{"compound": "Li2NbOsO6", "space_group": "R3", "method": "PBEsol", "remark": "doubtful: it includes the strain energy of another functional's geometry", "E_f [eV atom⁻¹]": -1.99}
{"compound": "Mn8Co13Ga2C6", "space_group": "Fm-3m", "method": "PBE", "E_f [eV atom⁻¹]": 0.05}
{"compound": "Ba2TiSnO6", "space_group": "P4/mmm", "method": "WC", "remark": "doubtful: it includes the strain energy of another functional's geometry", "E_f [eV atom⁻¹]": -2.74}
{"compound": "GaSc3N4", "space_group": "Pmmm", "method": "LDA", "E_f [eV atom⁻¹]": -1.79}